Computed values

formula; system; functional; remark; ε(0/-1) − E_VBM, Si [eV]; energy from the 0/-1 defect level up to the conduction band minimum of silicon [eV]; (0/-1) charge transition level above the VBM of amorphous SiO₂ [eV]; Ec − E(0/-1), amorphous SiO₂ [eV]
a Si dangling bond (backed by two O and one Si) near the interface of SiO2 on Si(111); 1.4 Å into the amorphous SiO2 from interface 1; DFT-HSE06; "one site in one model; one charge is only metastable; this method missed its lab check"; 1.63; -0.51; 5.15; 2.32